First-principles data

Task: estimate the HSE06@PBE result for SnGeSi4O12 (C2) (-2% biaxial strain in the (001) plane).
Answer: theoretical E_gap 5.53 eV

As measured, unstrained Pt3Fe (Cu3Au type, Pm-3m) has an ordered moment of 3.3 μB (for Fe, atomically ordered, neutron diffraction).
Q: What does r²SCAN give for Pt3Fe (P4/mmm) (+3.6% biaxial strain in the (001) plane)?
A: The density of electronic states g(E) within roughly 0.4 eV on either side of the Fermi level is 0.747 states/eV per atom and the maximum site-projected spin moment is 3.591 Bohr magnetons.

Q: What does PBEsol give for Mo2N (I41/amd, no. 141) (uniaxial [100] strain of +1.5%, laterally clamped)?
A: The average distance from each atom to its closest neighbor is 2.070 angstrom, the min. N–1NN distance is 2.067 angstrom and the distance from nitrogen to the furthest atom in its first coordination sphere is 2.137 angstrom.

Task: estimate the MACE-MPA-0 (machine-learned potential) result for TiNb7N8 (Pmmm).
Answer: volume 10.8 Å^3/atom

Task: estimate the HSE06 result for a sheet of InScSTe2 (ε_biax = +1% in plane) (remark: doubtful).
Answer: electron affinity χ 4.51 eV

Q: What does PBE give for AgInCr2O8 (I-4, no. 82) (remark: doubtful)?
A: The ΔE_f is -1.43 eV atom⁻¹.

Task: estimate the PBEsol result for MnVAs2Br2 (Pm, no. 6).
Answer: lattice constant a 5.761 angstrom, lattice constant b 3.449 angstrom, unit-cell parameter c 6.078 angstrom, mass density 5.713 g/cm^3, average distance from each atom to its closest neighbor 2.438 angstrom and angle β between the conventional lattice vectors a and c 90.39 degrees

Q: What does r²SCAN give for Pb3AsPO8 (R3m, no. 160)?
A: The theoretical E_gap is 3.54 eV.